{"compound": "Rh", "space_group": "Fm-3m", "system": "(110) surface, 13.4 Å film", "method": "PET-OMAD-S (machine-learned potential)", "E_surf [J/m^2]": 2.66}
{"compound": "MoP", "space_group": "P3m1", "system": "neutral point defect Mo_P, under +2.4% of biaxial strain in the (0001) plane, 36-atom cell", "method": "PBEsol", "mean radial shift ⟨Δr⟩ of the defect's first neighbours (negative if inward) [Å]": 0.116, "largest displacement of a host atom [Å]": 0.288}
{"compound": "InSb", "space_group": "Imm2", "system": "(100) surface plane, 14.0 Å film", "method": "PBEsol", "E_surf [J/m^2]": 0.45}
{"compound": "t-O2Zr", "system": "(101) surface plane, 14.7 Å film", "method": "HSE06", "calculated minimum direct energy gap [eV]": 5.405, "measured": "O2Zr (tetragonal, P42/nmc): smallest direct gap 5.87 eV (film, nanostructure, 5 nm layers in Al2O3 nanolaminate, Al2O3 absorption subtracted, optical transmission and reflection)"}
{"compound": "ordered Si0.5Ge0.5C", "space_group": "P4/mmm", "system": "(110) surface plane, 6.4 Å film", "method": "PBEsol", "E_vac − E_F [eV]": 4.53}
{"compound": "ordered Ta0.5Nb0.5C", "space_group": "R-3m", "system": "point defect B_C, 1 in 14", "method": "PBEsol", "a-axis length [Å]": 3.150, "unit-cell parameter c [Å]": 15.44, "mean dopant–neighbour distance over the 6 closest atoms [Å]": 2.246, "relative change in volume per atom [%]": 0.565}
{"compound": "N2SiZn", "space_group": "R3m", "system": "(11-20) surface plane, 9.3 Å film", "method": "PBE", "E_surf [J/m^2]": 0.92}
{"compound": "AgAl2F8Tl", "space_group": "I4/mmm", "method": "SevenNet-l3i5 (machine-learned potential)", "ΔE_f [eV atom⁻¹]": -2.86}
{"compound": "ullmannite (NiSSb)", "method": "optB88-vdW", "density of states within about 0.4 eV of the Fermi energy [states/eV per atom]": 0.433}
{"compound": "ordered Cd0.6Zn0.4Se0.8Te0.2", "space_group": "Cm", "method": "Stillinger-Weber (force field)", "shear modulus (VRH average) [GPa]": 29.32, "VRH-averaged elastic modulus E [GPa]": 75.27, "Poisson's ratio (Hill)": 0.283, "longitudinal sound velocity v_l (polycrystalline) [km s⁻¹]": 4.142, "aggregate shear-wave velocity V_S [km s⁻¹]": 2.277, "elastic-constant Debye temperature T_D [K]": 252.6}
{"compound": "F6NbZr", "space_group": "Fm-3m", "system": "neutral point defect V_Zr, 32-atom cell", "method": "r2SCAN", "density of states within about 0.4 eV of the Fermi energy [states/eV per atom]": 0.441}
{"compound": "In3GaN4", "space_group": "R3m", "system": "(11-20) surface, 8.6 Å film", "method": "PBE0", "calculated band gap E_g [eV]": 2.03}
{"compound": "Sb2SeTe2", "space_group": "R3m", "system": "sheet, 2 layers", "method": "PET-OMat-S+D3(BJ) (machine-learned potential)", "cleavage energy E_cl [J/m^2]": 0.42}
{"compound": "ordered In0.5Al0.5Sb", "space_group": "R3m", "system": "(11-20) surface plane, 9.0 Å film", "method": "MS2", "calculated minimum direct energy gap [eV]": 1.238}
{"compound": "HfZrTa2Nb2N6", "space_group": "Cm", "method": "LDA", "remark": "doubtful: it includes the strain energy of another functional's geometry", "ΔE_f [eV atom⁻¹]": -1.70}
{"compound": "RhPt3", "space_group": "Pm-3m", "method": "PBEsol", "ΔE_f [eV atom⁻¹]": -0.01}
{"compound": "AgPd3", "space_group": "I4/mmm", "system": "(100) surface plane, 5.8 Å film", "method": "r2SCAN", "E_surf [J/m^2]": 1.55}
{"compound": "ordered Sn0.5Si0.5O2", "space_group": "Cmmm", "method": "r2SCAN", "calculated band gap E_g [eV]": 3.02}
{"compound": "GaIn2O6Sc", "space_group": "R3", "method": "PBEsol", "calculated largest energy gap near the Fermi level [eV]": 2.329, "calculated electronic gap between occupied and empty levels [eV]": 2.329}
{"compound": "ordered Ta0.5Nb0.5N", "space_group": "P-6m2", "system": "point defect Bi_Nb (site 1 of 2), 1 in 12", "method": "MACE-MPA-0 (machine-learned potential)", "substitutional energy [eV]": 5.83}
{"compound": "Al6Co", "space_group": "Immm", "system": "(010) surface plane, 7.5 Å film", "method": "PBE", "E_vac − E_F [eV]": 4.06}
{"compound": "YCuAs2", "space_group": "P4/nmm", "system": "Sn substituting for As (8-fold site), 1 in 16", "method": "PBEsol", "density of states within about 0.4 eV of the Fermi energy [states/eV per atom]": 0.226}
{"compound": "ordered SnS1.5Se0.5", "space_group": "P21/m", "system": "isolated sheet, 1 layer", "method": "SevenNet-0+D3(BJ) (machine-learned potential)", "ΔE_f [eV atom⁻¹]": -0.43}
{"compound": "AlIn5N6", "space_group": "R3", "method": "r2SCAN+rVV10", "calculated largest energy gap near the Fermi level [eV]": 0.589, "calculated electronic gap between occupied and empty levels [eV]": 0.589}
{"compound": "Au3CdP6", "space_group": "C2", "method": "PBE+D3", "remark": "doubtful: it includes the strain energy of another functional's geometry", "ΔH_mix relative to Au2P3 (C2/m) and Cd2P3 (C2/m) [meV atom⁻¹]": -24.08}
{"compound": "MnZnTe2", "space_group": "R3m", "system": "(11-20) surface, 4.3 Å film", "method": "PBEsol", "remark": "not the ground state", "conduction band minimum below the vacuum level [eV]": 4.26}
{"compound": "ordered In0.5Al0.5As0.25Sb0.75", "space_group": "Pm", "method": "HSE06", "calculated largest energy gap near the Fermi level [eV]": 0.960, "calculated electronic gap between occupied and empty levels [eV]": 0.960}
{"compound": "fcc Cu", "system": "neutral point defect V_Cu, 27-atom cell, from the pure elements", "method": "PBE+U", "remark": "doubtful: it includes the strain energy of another functional's geometry", "E_form [eV]": 0.68, "measured": "Cu (fcc, Fm-3m): vacancy formation energy 1.3 eV"}
{"compound": "Sn3Ge5", "space_group": "Pm", "system": "Sb substituting for Sn (site 6 of 6), 16.7% Sb", "method": "PBEsol", "density of states within about 0.4 eV of the Fermi energy [states/eV per atom]": 0.261}
{"compound": "β-B2Mo", "system": "(11-20) surface plane, 4.5 Å film", "method": "PET-OMat-S (machine-learned potential)", "E_surf [J/m^2]": 3.00}
{"compound": "D024 HfPd3", "space_group": "P63/mmc", "system": "neutral Hf vacancy (site 2 of 2), 32-atom cell", "method": "r2SCAN", "density of states within about 0.4 eV of the Fermi energy [states/eV per atom]": 0.296}
{"compound": "FeCoNi", "space_group": "P2/m", "system": "(001) surface, 18.4 Å film", "method": "SevenNet-l3i5 (machine-learned potential)", "E_surf [J/m^2]": 1.20}